Calculated properties

substrate-free 1L 2H-MoS₂ with one Cl adatom by r²SCAN+rVV10 (remark: not checked against measurements) => binding energy of the free neutral atom to the sheet (positive if bound) 0.85 eV
Cr interstitial inside the layer of free-standing monolayer 2H-WS₂ by HSE06 hybrid DFT (remark: the same atoms are lower as another defect; not checked against measurements) => binding energy of the free neutral atom to the sheet (positive if bound) -2.55 eV
substrate-free 1L 2H-MoTe₂ with one H adatom by r²SCAN+rVV10 (remark: the same atoms are lower as another defect; not checked against measurements) => binding energy of the free neutral atom to the sheet (positive if bound) 0.75 eV
C adatom on a freestanding h-BN monolayer by rev-vdW-DF2 (remark: not checked against measurements) => binding energy of the free neutral atom to the sheet (positive if bound) 1.17 eV
H adsorbed on free-standing monolayer 1T-SnS₂ by r²SCAN+rVV10 (remark: not checked against measurements) => binding energy of the free neutral atom to the sheet (positive if bound) 1.45 eV
extra N atom on the S side of free-standing Janus monolayer MoSSe in the 2H phase by r²SCAN+rVV10 (remark: the same atoms are lower as another defect; not checked against measurements) => binding energy of the free neutral atom to the sheet (positive if bound) 1.20 eV
an adatom of K on free-standing monolayer 2H-WSe2 by rev-vdW-DF2 (remark: depends on the cell's size; not checked against measurements) => binding energy of the free neutral atom to the sheet (positive if bound) 1.08 eV
an adatom of O on free-standing monolayer PdS2 (pentagonal) by rev-vdW-DF2 (remark: not checked against measurements) => binding energy of the free neutral atom to the sheet (positive if bound) 4.15 eV